{"formula": "AlRh2Ta", "sg": "P4/mmm, tetragonal", "case": "(110) surface plane, 10.2 Å film", "xc": "DFT-PBEsol", "computed energy band gap [eV]": 0.0}
{"formula": "AuPt2", "sg": "I4/mmm, tetragonal", "case": "(110) surface plane, 9.9 Å film", "xc": "HSEsol", "computed energy band gap [eV]": 0.0}